Computed values

r2SCAN+U+rVV10 shifted to the HSE06 gap run on Rb₂MnBr₃Cl (space group Ama2, no. 40) finished: refractive index at long wavelengths = 1.68, electronic permittivity = 2.81, refractive index at 589 nm = 1.70, birefringence at long wavelengths = 0.016, birefringence at 589 nm = 0.018, Abbe number = 36
r2SCAN+U shifted to the HSE06 gap run on MgV4O10 (space group Amm2) finished: refractive index at long wavelengths = 1.99, electronic permittivity = 3.97, refractive index at 589 nm = 2.06, birefringence at long wavelengths = 0.146, birefringence at 589 nm = 0.125, onset of direct absorption at 1 per μm = 2.28 eV